First-principles data

| formula | system | functional | remark | removal energy (at the easiest site found, with any ligands taken from the surface) [eV] |
|---|---|---|---|---|
| bare Al(111) | removal of one surface atom as Al(g), 0.83 nm² cell | RPBE//r²SCAN+rVV10 | not checked against measurements; an upper bound | 3.73 |
| rearranged form of amorphous InGaZnO4 with OH, after replacing 5.2 OH per nm² by Br | removal of one surface atom as GaBr3(g), 1.16 nm² cell | r²SCAN+rVV10 | not checked against measurements; a rebuilt layer, which a real surface needn't reach; an upper bound; one patch of a glass that a learned potential made | 4.87 |
| InP(110) slab, initially bare, with H surface coverage of 5.4 atoms per square nanometre | removal of one surface atom as InH(g), in-plane supercell area: 1.47 nm2 | HSE06//r²SCAN+rVV10 | not checked against measurements; an upper bound | 3.70 |
| Ge(111) whose top-layer Ge atoms each carry one H | removal of one surface atom as GeH(g), in-plane supercell area: 1.25 nm2 | RPBE//r²SCAN+rVV10 | not checked against measurements; an upper bound | 4.20 |
| initially bare m-HfO₂(-111) at an oxygen replacement density of 5.3 nm⁻², with 2 Cl taking the place of each O | removal of one surface atom as HfCl4(g), in-plane supercell area: 1.31 nm2 | RPBE//r²SCAN+rVV10 | not checked against measurements; a rebuilt layer, which a real surface needn't reach; an upper bound | -0.33 |
| H adsorbed on clean Si(111)-2×2 (adatom and rest-atom structure), 7.8 atoms/nm² | removal of one surface atom as SiH(g), in-plane supercell area: 1.53 nm2 | RPBE//r²SCAN+rVV10 | not checked against measurements; a rebuilt layer, which a real surface needn't reach; an upper bound | 5.05 |
| fluorinated (111) surface of bixbyite In₂O₃ with 3.4 bridging F atoms per nm², following adsorption of 1.1 HF per nm² | removal of one surface atom as H2O(g), in-plane supercell area: 1.78 nm2 | HSE06//r²SCAN+rVV10 | not checked against measurements; a rebuilt layer, which a real surface needn't reach; an upper bound | 1.23 |
| initially bare wurtzite ZnO(10-10), after adsorbing 3.0 HCl per nm² | removal of one surface atom as H2O(g), 1.34 nm² cell | rev-vdW-DF2//r²SCAN+rVV10 | not checked against measurements; an upper bound | 2.01 |